First-principles data

Ca3TeSe2 (Immm) was studied in r2SCAN+rVV10, where its change of the mean refractive index with pressure equals 11.36 10⁻³ per GPa, its largest stress-optic coefficient equals 7.66 per TPa, its largest acousto-optic figure of merit for longitudinal sound equals 6.00 10⁻¹⁵ s³/kg and its largest Brillouin figure n⁷p²/ρv equals 318.8 10⁻⁹ m² s/kg.
Within r2SCAN+rVV10, In3GaO6 (Ia-3) is found to have a change of the mean refractive index with pressure of -4.14 10⁻³ per GPa, a largest stress-optic coefficient of 3.43 per TPa, a largest acousto-optic figure of merit for longitudinal sound of 2.65 10⁻¹⁵ s³/kg and a largest Brillouin figure n⁷p²/ρv of 79.7 10⁻⁹ m² s/kg.